AgCuZnSiTe4(110) in I-4, #82
functional: r²SCAN
remark: on (110), next to Ag and Cu
activation barrier Ea for dissociative adsorption of H2(g) calculated with the r2SCAN functional: 0.541 eV
r2SCAN activation energy for dissociation of adsorbed H2: 0.71 eV
r2SCAN TS energy for H2 dissociation relative to the gas-phase molecule and clean surface: 0.54 eV
DFT-r2SCAN energy of side-by-side H2 dissociation products: 0.50 eV